DFT results

Compound  Space group  Method  Remark  Formation energy per atom [eV atom⁻¹]  observed
PdBaTe₂  I4̄m2  PBEsol  -  -0.99  -
CdNa₄N₂  R3̄m  PET-OMAD-S (machine-learned potential)  -  0.14  -
PbMgGeO₄  Pmc2₁  HSE06  -  -1.24  -
AlIn₂ScN₄  Cmmm  SevenNet-0 (machine-learned potential)  -  -0.54  -
Sn₃SeTe₂  P3̄m1  WC  -  -0.38  -
TiSn₂S₂Se₄  P3̄m1  MS0  doubtful: it includes the strain energy of another functional's geometry  -0.65  -
Cd₅Mg₂Te₇  Imm2  OFR2  doubtful: it includes the strain energy of another functional's geometry  -0.60  -
Sc₄CS₂  Cmmm  r2SCAN+SOC  -  -1.53  -
In₃AlMn₂  Fmmm  AM05  doubtful: it includes the strain energy of another functional's geometry  0.14  -
AgAuPtY  I4̄m2  PBEsol  -  -0.65  -
ZnAu₃Ag₂  P4/mmm  optB86b-vdW  -  -0.12  -
InGaS2  C2/c  WC  doubtful: it includes the strain energy of another functional's geometry  -0.54  -
MoMn₃  Immm  OFR2  -  0.12  -
Ag₂GeSeTe₂  Cmc2₁  r2SCAN+SOC  doubtful: it includes the strain energy of another functional's geometry  -0.12  -
aluminum orthoniobate  C2/c  PBEsol  -  -2.89  -
HfZn₂O₄  C2/m  r2SCAN  -  -2.49  -
Te₄Bi₃AsSe₂  Cm  r2SCAN+D3(BJ)  -  -0.25  -
PbPtWO6  P312  LDA  -  -1.66  -
Sb₂Te₂Se  P2₁/m  LDA  -  -0.07  -
manganese distannide  I4/mcm  HSE06  -  0.03  formation enthalpy = -27.4 kJ/mol, or -0.0947 eV/atom (tetragonal, 298 K)
Nb₂ScLaO₈  I4̄  HSE06  -  -3.17  -
Rb2ScInI4Br2  P-1  r2SCAN  -  -1.64  -
V₃NbC₄  Pmm2  r2SCAN  -  -0.06  -
Rh₃Ir  Pmmm  AM05  -  -0.02  -
IrNbZr₂  Ama2  HSE06  -  -0.48  -
TlCu₂Mg₃  P4/mmm  r2SCAN  -  -0.04  -
ZnMg₅O₆  Amm2  r2SCAN  -  -2.75  -
AgCuBa₂O₃  Cm  r2SCAN+D4  doubtful: it includes the strain energy of another functional's geometry  -1.75  -
Mg₄Ba₂Se₅S  C2  rMS-RPBEl  -  -1.53  -
Mg₄GeSiO₈  P3m1  PBEsol  -  -2.58  -
ZnCsAs  P4/nmm  LDA  -  -0.50  -
MoTa₂Hf  P4/mmm  r2SCAN  -  -0.03  -